DFT results

Q: What does r2SCAN+rVV10 give for RbHg$_{2}$InI$_{4}$ [P1]?
A: The distance between the nearest indium and iodine atoms is 2.71 Å, the shortest Hg–Hg bond length is 3.23 Å and the distance between the nearest rubidium and iodine atoms is 3.67 Å.

Task: estimate the r2SCAN result for Sc$_{6}$Zn$_{5}$In [Immm].
Answer: mean Sc Bader volume 12.5 Å3, mean Zn Bader volume 24.8 Å3 and mean In Bader volume 30.5 Å3

Q: What does r2SCAN+U give for Ni5O4(AsO4)2 [C2]?
A: The G-modulus is 61.0 GPa, the Young's modulus (Y) is 155 GPa, the Poisson ratio is 0.27, the volumetric mass density is 5.22 g/cm3, the bulk modulus of elasticity is 112 GPa and the universal anisotropy index A^U is 0.57.

Q: What does r2SCAN give for LaCu5P3 [Cmcm]?
A: The ε″ (interband, 3 eV) is 15 and the ε″ (interband, 5 eV) is 8.2.